compound, symmetry, functional, calculated band gap Eg [eV]
Mg4SrBa3F16, Cm, HSE06, 9.1